{"compound": "alpha-Al₂O₃", "system": "defect pair of an Al vacancy defect and interstitial H (Vac_Al–Hᵢ), charge -1, spin 1/2, about C1 symmetry, nucleus: O with 4 Al at 1.86 to 2.08 Å, 2.29 Å from the atom with the most spin", "method": "DD-PBE0 on HSE06 geometries", "a_iso(¹⁷O) [MHz]": -36.9, "oxygen-17 anisotropic hyperfine constant b, defined by A∥ = a + 2b [MHz]": -23.1, "CQ(¹⁷O) [MHz]": 3.36, "atomic spin population (Voronoi partitioning) [electrons]": 0.131}
{"compound": "monoclinic HfO₂", "system": "Si atom occupying a Hf lattice site (Si_Hf), charge -1, spin 1/2, about C1 symmetry, nucleus: O with 1 Si at 1.67 Å and 2 Hf at 2.10 to 2.18 Å, 1.67 Å from the atom with the most spin", "method": "DD-PBE0 on HSE06 geometries", "a_iso(¹⁷O) [MHz]": -49.1, "oxygen-17 anisotropic hyperfine constant b, defined by A∥ = a + 2b [MHz]": -9.14, "CQ(¹⁷O) [MHz]": -2.95, "atomic spin population (Voronoi partitioning) [electrons]": 0.054}
{"compound": "ZnGaInO₄", "space_group": "P2/m, No. 10", "system": "Pt atom occupying a Ga lattice site (Pt_Ga), Ga and Zn ordered in rows, charge 0, spin 1/2, about Cs symmetry, nucleus: O with 2 Ga at 1.88 to 2.15 Å and 2 Zn at 1.99 Å, 3.61 Å from the atom with the most spin", "method": "PBEsol on HSE06 geometries", "a_iso(¹⁷O) [MHz]": -14.6, "oxygen-17 anisotropic hyperfine constant b, defined by A∥ = a + 2b [MHz]": -1.40, "atomic spin population (Voronoi partitioning) [electrons]": 0.012}
{"compound": "alpha-quartz SiO2", "space_group": "P3221", "system": "Ga on Si's site next to P on Si's site, charge -1, spin 1/2, about C1 symmetry, nucleus: O with 1 P at 1.54 Å and 1 Ga at 1.83 Å, 1.54 Å from the atom with the most spin", "method": "r2SCAN on HSE06 geometries", "remark": "this charge is never the stable one; in a test radical the isotropic part was over 25% off the all-electron value", "a_iso(¹⁷O) [MHz]": -19.5, "oxygen-17 anisotropic hyperfine constant b, defined by A∥ = a + 2b [MHz]": -6.23}